[DFT (LDA)] Ba2NiCuAs2 (P-6m2): volume per atom = 22.8 A^3/atom
[rev-vdW-DF2] C26H10F4S4 (P2_1/c), at 2 GPa (remark: doubtful: the cell isn't fully relaxed): average electron effective mass = 3.55 m₀
[r2SCAN-L] MnAl (Pm-3m), +0.5% biaxial strain in the (110) plane: volume per atom = 12.7 A^3/atom
[DFT-PBEsol] Na2InBiCl6 (R3), with the lattice vectors of Na2InBiBr6: m_h* (harmonic average over directions) = 0.781 m₀
[DFT (LDA)] Te (P4_1): bulk elastic modulus = 24 GPa; vs lab value: Te (P3121): bulk modulus 23 GPa (298 K)
[DFT-PBEsol] ZrNbVN3 (Imm2), -0.8% biaxial strain in the (001) plane: distance from N to its farthest first-shell neighbor = 2.261 Å, strain perpendicular to the (001) plane = 0.830 %
[CHGNet 0.3.0+D3(BJ) (machine-learned potential)] Zn4AlGaO7 (P6_3/mmc), under biaxial strain of +1.5% in the (0001) plane: volume per atom = 11.4 A^3/atom
[BLYP] γ-MnS (P63mc), at 1.5 GPa (remark: not the ground state): magnetic moment = 2.48 μB per atom
[DFT-PBEsol] Ir8Li3ZnGe4 (I4/mmm): density of states N(E) averaged over approximately E_F ± 0.4 eV = 0.238 states/eV per atom
[DFT-r2SCAN] Ba2SO (Pnnm): volume per atom = 27.4 A^3/atom
[DFT-PBEsol] SrCu2O3 (Pmmn), -2% [001] uniaxial strain: distance from Cu to its farthest first-shell neighbor = 1.964 Å, strain averaged over the two transverse directions = 0.164 %
[PET-OMAD-S (machine-learned potential)] Ru5RhPt2 (P3m1): lowest optical-branch frequency at the BZ center (negative for an imaginary mode) = 39.32 cm-1
[DFT-PBEsol] fluorite-type PtSn2 (Fm-3m), under +6.75% shear between [110] and [001]: density of states N(E) averaged over approximately E_F ± 0.2 eV = 0.370 states/eV per atom, average electron speed at the Fermi level = 8.163 10⁵ m/s, energy difference ΔE with respect to the unstrained lattice = 9.306 meV/atom, τ = 1.806 GPa
[HSE06+D3] beta-InSe, -1% [0001] uniaxial strain: volume per atom = 30.0 A^3/atom
[PET-MAD-S 1.6+D3(BJ) (machine-learned potential)] C6H5ClN2 (P-1): formation energy = -0.07 eV atom⁻¹
[DFT-PBEsol] CoNi2In3 (P4/mmm): formation energy = -0.06 eV atom⁻¹